Calculated properties

An O atom (bonded to 1 In and 3 Zn; 3.16 Å from the defect) at interstitial H (charge +1; as a hydroxyl; nearest metals Zn at 2.3 Å, In at 2.5 Å, In at 2.6 Å, In at 2.8 Å and In at 2.9 Å) in amorphous ternary oxide containing indium and zinc in a mole ratio of 1 to 2 was studied in r2SCAN (remark: such values missed their lab check; a learned potential made the glass), where its C_Q(¹⁷O) equals 2.67 MHz and its EFG asymmetry parameter η equals 0.20. A C atom (bonded to 2 H, O and C; one of 3 alike) of intact adsorbed (3-aminopropyl)triethoxysilane on a-Al2O3 (7.2 OH/nm²) (θ = 0.45 nm⁻²) was studied in r2SCAN on r2SCAN+rVV10 geometries (remark: one small patch, and a learned potential made the glass; the surface is metastable, as it has a lower form), where its ground-state Bader charge of C equals 0.46 e, its final-state partial charge on C from Bader analysis, including the charge of the core hole equals -0.60 e, its Bader electrons gained by the adsorbate upon core-hole creation (overestimates the charge transfer) equals 0.07 and its initial-state ΔBE(C 1s) range across like atoms (max − min) equals 0.35 eV. Within rev-vdW-DF2, the band of the Al-F stretch of F bonded to Al and Mo (the lower in wavenumber of 2 such; 3 modes per cell) at the reacting site after the step MoF6 → MoF5* + F* on bare Al(111) (1.1 nm² cell) (remark: not checked against measurements; the product may have lower forms) is found to have an integrated IR absorption intensity per cell, polarised along the surface normal of 3.2 km/mol. cubic rocksalt (B1) AlN with 4.17% antimony substitution on the cation sublattice (fully relaxed, single Al46Sb2N48 SQS) was studied in HSE06 on r2SCAN+rVV10 geometries (remark: not checked against measurements), where its valence band offset relative to the wurtzite phase (anion-aligned) equals 1.44 eV and its CBM offset from the wurtzite phase with alignment at the anions equals 1.43 eV. Within r2SCAN ΔSCF on r2SCAN+rVV10 geometries, an N atom (bonded to 2 C and Ta; N-C 1.45 to 1.46 Å, N-Ta 1.98 Å) of intact adsorbed Ta(NMe2)5 on bare CoSi2(111), ending in a Si-Co-Si trilayer (coverage 0.91 per nm²) (remark: not checked against measurements; at best metastable, as a reacted form is lower; the hole is probably overscreened in this small cell; a charge-transfer final state, so the main line may lie higher) is found to have a core-level N 1s binding-energy shift (relative to N bonded to 2 C and Ta in gaseous Ta(NMe2)5, a mean over 5 such atoms, after adding the adsorbate-free surface's work function) of 1.55 eV and a final-state (screening) part of the N 1s shift (relative to N bonded to 2 C and Ta in gaseous Ta(NMe2)5, a mean over 5 such atoms, after adding the adsorbate-free surface's work function) of -1.16 eV. One triplet O2 molecule in non-crystalline Na2Si2O5 was studied in r2SCAN+rVV10 (remark: not checked against measurements; a learned potential made the glass; the search can miss sites where the gas takes an electron or reacts), where its incorporation energy at the lowest-energy site (relative to the isolated gas species, negative if bound, median of 5 supercells) equals -0.15 eV and its median solution energy over 5 cells with zero-point correction (most favourable site in each, relative to the free gas, negative if bound) equals -0.11 eV. The ligand transfer F* + SiCl4 → Cl* + SiFCl3, which hands Cl to the added Zr atom (originally bonded to 6 F; already with 1 Cl in place of as many F) on β-ZrF4(100) carrying one extra ZrF4 formula unit (cell area 1.54 nm²) was studied in HSE06-D3(BJ)//r2SCAN+rVV10 (remark: r2SCAN+rVV10 missed its lab check on barriers), where its intrinsic activation energy (relative to the adsorbed reactant) equals 0.74 eV, its saddle-point energy relative to the separated reactants equals 0.16 eV, its reverse barrier height referenced to the adsorbed products equals 0.85 eV and its overall barrier including desorption (largest rise from any state to a later one) equals 0.74 eV. The fluorine-beryllium pair (FN–BeGa) in GaN (charge -1, C1 but nearly Cs symmetry, local vibrational mode: the 3rd highest of 4, in a phonon gap) was studied in PBEsol at r2SCAN's lattice (remark: its lab check passed, but had no case like this), where its harmonic vibrational wavenumber equals 450 cm⁻¹. Cd migration by the vacancy mechanism in OsAl in Pm-3m (on Os's site, paired with a vacancy of Os) was studied in r2SCAN (remark: not checked against measurements), where its vacancy–solute binding energy, positive for attraction equals 0.30 eV. Within r2SCAN molecular dynamics, the recoil ejection of Ga from the surface of GaAs(100)-(2×2), ending in As-S pairs (outward kick perpendicular to the surface on the Ga atom (3 Ga-As plus 1 Ga-S surface bonds, 1.50 Å below the top atom), 1.28 nm² supercell at 0 K, one trajectory after 9.38 eV recoil) is found to have a Ga rise (t = 10.19 fs) of 0.51 Å, a Ga rise (t = 21.97 fs) of 1.04 Å, a Ga rise (t = 35.38 fs) of 1.57 Å, a Ga rise (t = 47.48 fs) of 2.01 Å, a Ga rise (t = 62.59 fs) of 2.53 Å and a Ga rise (t = 78.1 fs) of 3.05 Å. the second transition state in the aqueous cleavage of the Si-Si bond of SiF3-SiH2PH2 (a cluster model of phosphorus-doped silicon) by OH⁻ (3 further explicit waters, etchant at 1 mol/L, associative path; at this point: Si-Si breaks) was studied in ωB97M-V/SMD//B3LYP-D4, where its Si(central)–Si(leaving) Wiberg index equals 0.22, its central Si atomic charge (IAO) equals 2.02 e and its IAO atomic charge on the departing Si atom equals -0.18 e. Ti on Si's site near the interface of pseudomorphic Si0.75Ge0.25 on Si(001) (2.0 Å into the Si from interface 1, at a site bonded to 4 Si) was studied in HSE06 (remark: one site in one model), where its vertical transition level relative to the valence band maximum of Si0.75Ge0.25, q = -1 → 0 equals 0.62 eV, its Franck-Condon shift in the final state of the -1 → 0 charge transition equals 0.03 eV and its 1D configuration coordinate offset ΔQ, charge states 0/-1 equals 0.6 amu^½ Å.